First-principles data

SnLa$_{2}$O$_{5}$ (Pbam, orthorhombic), Ga replacing Sn, sublattice concentration 1/4 by HSE06 → computed width of the largest electronic gap close to E$_{F}$ 2.982 eV, computed occupied-unoccupied gap 0.000 eV, total spin moment m$_{s}$ of the cell 1 Bohr magnetons, largest on-site spin moment 0.236 Bohr magnetons
InGa3As4 (Pm), Al substituting for Ga (site 1 of 3), 1 in 12 by HSE12 → computed width of the largest electronic gap close to E$_{F}$ 1.202 eV, computed occupied-unoccupied gap 1.202 eV; vs measured: In0.25Ga0.75As (alloy, F-43m): band gap = 1.18 eV (film, strained on GaAs, optical measurement)
SnHf$_{3}$S$_{4}$Se$_{4}$ (P3m1, trigonal) by DD-r2SCANH → computed width of the largest electronic gap close to E$_{F}$ 1.432 eV, computed occupied-unoccupied gap 1.432 eV
Cs$_{2}$SiS$_{3}$ (C2/m, monoclinic), neutral S-on-Si antisite, simulation box of 36 atoms by PBEsol → computed width of the largest electronic gap close to E$_{F}$ 1.628 eV, computed occupied-unoccupied gap 0.918 eV